Within r2SCAN, Al4IrLu2Ni [Amm2, orthorhombic] (1/1 SL) is found to have a density of states N(E) averaged over approximately E_F ± 0.4 eV of 0.453 states/eV per atom.
Within Stillinger-Weber (force field), Hg3Se2Te2Zn [P3m1, trigonal] is found to have an elastic constant C44 of 16.92 GPa, a highest Gamma-point phonon wavenumber of the calculated cell of 286.9 cm-1, a Voigt-Reuss-Hill Poisson ratio ν_VRH of 0.338, a polycrystalline longitudinal sound velocity of 3.111 km s⁻¹, a polycrystalline shear wave velocity of 1.541 km s⁻¹ and a Debye temperature from elastic constants of 166.6 K.
Within SCAN+rVV10, MnRh [Pm-3m] is found to have an E_f of -0.43 eV/atom.
Within rSCAN, HfBiSb [P4/nmm] (1 + 1 superlattice) is found to have a density of states N(E) averaged over approximately E_F ± 0.4 eV of 0.313 states/eV per atom.
Co3Mo4Nb2Ru3 [Pmm2, orthorhombic] (2/2 SL) was studied in SOGGA11, where its net spin moment equals 0.02 Bohr magnetons per atom.
FeMnNi4Pt2 [P-4m2, tetragonal] (1/1 SL) was studied in PBEsol+DMFT, where its highest long-lived on-site d-electron moment in the paramagnetic (PM) phase equals 3.648 μ_B and its instantaneous d-shell moment (maximum over sites) equals 3.796 μ_B.
TiAlRu [Pmmm] (1 + 1 superlattice) was studied in optB88-vdW (remark: doubtful: it includes the strain energy of another functional's geometry), where its E_f equals -0.53 eV/atom.
IrMnPt2 [P4/mmm, tetragonal] was studied in r2SCAN (remark: not the ground state), where its E_f equals -0.36 eV/atom.